ordered Hf$_{0.5}$Zr$_{0.5}$O$_{2}$ (space group Pc, no. 7), Ta$_\text{Hf}$-H$_\text{i}$ pair, spin-polarized, total moment 0 μB at charge state 0 and 1 μB at charge state -1, not the lowest-energy structure but a metastable one at charge state -1 by DD-r2SCAN (remark: the host also self-traps holes; such values missed their lab check) → emission linewidth at 0 K for hole capture by the -1 charge state 0.55 eV
a-In-Zn-O (cation ratio In:Zn = 2:1), O atom (bonded to 2 In and 2 Zn; 2.97 Å from the defect) at interstitial H (charge -1; as H on metal; nearest metals Zn at 1.6 Å, Zn at 1.7 Å, In at 2.9 Å, In at 3.3 Å and Zn at 3.6 Å) by r2SCAN meta-GGA (remark: not checked against measurements; a learned potential made the glass; usually not the lowest form at this charge; includes a lasting rearrangement of the glass; without the cell's charged background, about 0.2 eV higher per unit of positive charge; with the core hole its sign may differ) → O 1s binding energy shift without final-state effects, relative to the O average in the defect-free film 0.18 eV, initial-state O 1s core-level binding energy shift relative to the same atom in the defect-free structure 0.38 eV
SiH$_{4}$ on Co/Si-terminated CoSi(100) with 4.3 preadsorbed PF$_{3}$ per nm², slab cell with a surface area of 1.17 nm² by rev-vdW-DF2 (remark: this method missed its lab check on clean surfaces) → E$_{ads}$ (negative if bound) -1.02 eV
bare Rh(111), ordered monolayer of the phosphonic acid C8H19O3P (R-PO(OH)2 → RPO3H* + ½ H2, R = octyl) by r2SCAN+rVV10 on rev-vdW-DF2 geometries (remark: this kind of calculation missed its lab check) → packing density with the lowest energy per molecule among 3.22, 4.02 and 4.6 4.02 molecules/nm²